Simulation summary

| formula | space group | theory | enthalpy of formation [eV atom⁻¹] |
|---|---|---|---|
| Cd3 Hg1 S3 Se1 | P3m1 | DFT-PBEsol | -0.52 |
| Li2 Pt1 | P6/mmm | DFT-PBEsol | -0.49 |